Calculated properties

SnAt2 (P63mc)
functional: rVV10
elastic constant C13: 13.09 GPa
elastic constant C33: 27.34 GPa
elastic constant C44: 8.21 GPa
isotropic Poisson ratio (VRH): 0.313

tetragonal Cs2TeCl4Br2 (I4/mmm, tetragonal)
functional: GGA-PBEsol
elastic constant C13: 7.86 GPa
elastic constant C33: 16.44 GPa
elastic constant C44: 7.28 GPa
isotropic Poisson ratio (VRH): 0.262
longitudinal wave velocity of the polycrystalline aggregate: 2.221 km s⁻¹
S-wave velocity of the polycrystalline material: 1.261 km s⁻¹